We ran HISS+SOC on the (100) surface of MgCd2Hg2S5 (I-4m2) (4.1 Å film) and found that its theoretical Eg^dir is 3.111 eV. When the (112̄0) KCaBiI₆ surface (P312, #149) (t_film = 15.8 Å) is calculated with HSE06, the theoretical Eg^dir is 2.999 eV. When NaScS₂ (R3̄m, #166) is calculated with HISS, the theoretical Eg^dir is 4.295 eV. When the (101) surface of Cs2PoCl2Br4 (I4/mmm) (18.8 Å film) is calculated with HSE06, the theoretical Eg^dir is 3.701 eV.